Calculations on GaScAl2O6 (No. 146) with LDA (remark: doubtful: it includes the strain energy of another functional's geometry) yield an energy of mixing from GaAl3O6 and GaSc3O6 in the R3 structure of 33.94 meV/atom.